First-principles data

monoclinic Co₂Sc₃Si₄ (space group C2/m, monoclinic) was studied in r2SCAN meta-GGA, where its EFG tensor eigenvalue V_zz for Co equals 4.56 ×10²¹ V/m², its EFG asymmetry parameter η at the Co site equals 0.90, its magnitude of e²qQ/h at the Co site equals 46.3 MHz and its frequency of the uppermost Co NQR line equals 9.07 MHz. K2TlNpO5 (space group Immm) was studied in r2SCAN meta-GGA, where its EFG tensor eigenvalue V_zz for Np equals -49.6 ×10²¹ V/m² and its EFG asymmetry parameter η at the Np site equals 0.03. Within r2SCAN meta-GGA, BaBiNbO6 (space group P-31c) is found to have an EFG tensor eigenvalue V_zz for O of 7.16 ×10²¹ V/m², an EFG asymmetry parameter η at the O site of 0.29, a magnitude of e²qQ/h at the O site of 4.43 MHz and a frequency of the uppermost O NQR line of 1.31 MHz. Within r2SCAN meta-GGA, ZrPt5 (space group Cmmm) is found to have an EFG tensor eigenvalue V_zz for Zr of 1.97 ×10²¹ V/m², an EFG asymmetry parameter η at the Zr site of 0.69, a magnitude of e²qQ/h at the Zr site of 8.40 MHz and a frequency of the uppermost Zr NQR line of 2.34 MHz. orthorhombic CuKSSe₂Th (space group Cmcm, orthorhombic) was studied in r2SCAN+rVV10, where its EFG tensor eigenvalue V_zz for K equals -0.23 ×10²¹ V/m², its EFG asymmetry parameter η at the K site equals 0.55, its magnitude of e²qQ/h at the K site equals 0.328 MHz, its frequency of the uppermost K NQR line equals 0.172 MHz, its EFG tensor eigenvalue V_zz for Cu equals 0.54 ×10²¹ V/m² and its EFG asymmetry parameter η at the Cu site equals 0.85. tetragonal F₂K₂O₅Pa₂ (space group I4/mmm, tetragonal) was studied in r2SCAN meta-GGA, where its EFG tensor eigenvalue V_zz for F equals 2.41 ×10²¹ V/m² and its EFG asymmetry parameter η at the F site equals 0.00. trigonal Cl₈Co₂KTl₃ (space group P-3m1, trigonal) was studied in r2SCAN+U+rVV10, where its EFG tensor eigenvalue V_zz for K equals -2.04 ×10²¹ V/m², its EFG asymmetry parameter η at the K site equals 0.00, its magnitude of e²qQ/h at the K site equals 2.98 MHz, its frequency of the uppermost K NQR line equals 1.49 MHz, its EFG tensor eigenvalue V_zz for Co equals 1.37 ×10²¹ V/m² and its EFG asymmetry parameter η at the Co site equals 0.00. tetragonal HgNa₂O₂ (space group I4/mmm, tetragonal) was studied in r2SCAN meta-GGA, where its EFG tensor eigenvalue V_zz for Na equals 1.43 ×10²¹ V/m², its EFG asymmetry parameter η at the Na site equals 0.00, its magnitude of e²qQ/h at the Na site equals 3.58 MHz, its frequency of the uppermost Na NQR line equals 1.79 MHz, its EFG tensor eigenvalue V_zz for O equals 14.5 ×10²¹ V/m² and its EFG asymmetry parameter η at the O site equals 0.00. orthorhombic GaMg₅Pt₆ (space group Immm, orthorhombic) was studied in r2SCAN meta-GGA, where its EFG tensor eigenvalue V_zz for Ga equals -1.19 ×10²¹ V/m², its EFG asymmetry parameter η at the Ga site equals 0.50, its magnitude of e²qQ/h at the Ga site equals 4.94 MHz and its frequency of the uppermost Ga NQR line equals 2.57 MHz. tetragonal Ga₈RuZr₂ (space group P4/mmm, tetragonal) was studied in r2SCAN meta-GGA, where its EFG tensor eigenvalue V_zz for Zr equals -2.30 ×10²¹ V/m², its EFG asymmetry parameter η at the Zr site equals 0.00, its magnitude of e²qQ/h at the Zr site equals 9.79 MHz, its frequency of the uppermost Zr NQR line equals 2.94 MHz, its EFG tensor eigenvalue V_zz for Ru equals 1.85 ×10²¹ V/m² and its EFG asymmetry parameter η at the Ru site equals 0.00. Within r2SCAN+rVV10, tetragonal AsLi₂NaSe₄ (space group I-42m, tetragonal) is found to have an EFG tensor eigenvalue V_zz for Se of 51.7 ×10²¹ V/m² and an EFG asymmetry parameter η at the Se site of 0.01. tetragonal Al₂CuNiPt₂Ti₂ (space group P-4m2, tetragonal) was studied in r2SCAN meta-GGA, where its EFG tensor eigenvalue V_zz for Ti equals 0.29 ×10²¹ V/m², its EFG asymmetry parameter η at the Ti site equals 0.93, its magnitude of e²qQ/h at the Ti site equals 1.70 MHz, its frequency of the uppermost Ti NQR line equals 0.331 MHz, its EFG tensor eigenvalue V_zz for Ni equals 2.34 ×10²¹ V/m² and its EFG asymmetry parameter η at the Ni site equals 0.00. orthorhombic Ag₂GeSbSe₄ (space group Pmn2₁, orthorhombic) was studied in r2SCAN+rVV10, where its EFG tensor eigenvalue V_zz for Ge equals 1.74 ×10²¹ V/m², its EFG asymmetry parameter η at the Ge site equals 0.08, its magnitude of e²qQ/h at the Ge site equals 8.24 MHz, its frequency of the uppermost Ge NQR line equals 1.37 MHz, its EFG tensor eigenvalue V_zz for Sb equals -3.19 ×10²¹ V/m² and its EFG asymmetry parameter η at the Sb site equals 0.95. Within r2SCAN meta-GGA, orthorhombic Al₆Co₅Rh (space group Cmmm, orthorhombic) is found to have an EFG tensor eigenvalue V_zz for Rh of 2.23 ×10²¹ V/m² and an EFG asymmetry parameter η at the Rh site of 0.07. monoclinic CdIrLa₂O₆ (space group P2₁/c, monoclinic) was studied in r2SCAN meta-GGA, where its EFG tensor eigenvalue V_zz for La equals -10.9 ×10²¹ V/m², its EFG asymmetry parameter η at the La site equals 0.19, its magnitude of e²qQ/h at the La site equals 54.1 MHz, its frequency of the uppermost La NQR line equals 11.5 MHz, its EFG tensor eigenvalue V_zz for Cd equals 4.58 ×10²¹ V/m² and its EFG asymmetry parameter η at the Cd site equals 0.72. Within r2SCAN meta-GGA, orthorhombic CaNi₆Zn₆ (space group Immm, orthorhombic) is found to have an EFG tensor eigenvalue V_zz for Ca of 0.45 ×10²¹ V/m², an EFG asymmetry parameter η at the Ca site of 0.04, a magnitude of e²qQ/h at the Ca site of 0.440 MHz and a frequency of the uppermost Ca NQR line of 0.094 MHz.